DFT results

At the RPBE//rev-vdW-DF2 level, the reaction Ru(cymene)(chd)* → Ru(cymene)* + chd* on Ru(0001) precovered with 5.0 H per nm² (1.59 nm² cell, chd: 1,3-cyclohexadiene, cymene: p-cymene) (remark: the search may have missed a lower arrangement of the layer; the path may rise further; any barrier to entering the layer is left out; only an estimate, as no saddle converged) shows an energy of the activated complex relative to the reactant in the gas phase of 2.21 eV. According to RPBE//rev-vdW-DF2, CO₂* → CO* + O* on Mo(110) already carrying 5.3 × 10¹⁴ C adatoms/cm² (cell cross-section 1.12 nm^2) (remark: the layer has a lower arrangement that the search missed; the surface itself rearranges; any barrier to entering the layer is left out) has an energy of the activated complex relative to the reactant in the gas phase of -0.87 eV.